DFT results

formula, space group, theory, result
Ni2 O6 Sn1 Zr1, R3, r²SCAN+U, "rms displacement at 298 K (Ni, c) 0.068 Å; rms displacement at 298 K (Ni, perpendicular to c) 0.065 Å; rms displacement at 298 K (Zr, c) 0.059 Å; rms displacement at 298 K (Zr, perpendicular to c) 0.060 Å; rms displacement at 298 K (Sn, c) 0.057 Å; rms displacement at 298 K (Sn, perpendicular to c) 0.055 Å"
Tl2HgGeTe4, I-42m, r²SCAN+rVV10, "rms displacement at 298 K (Te, c) 0.137 Å; rms displacement at 298 K (Te, perpendicular to c) 0.136 Å"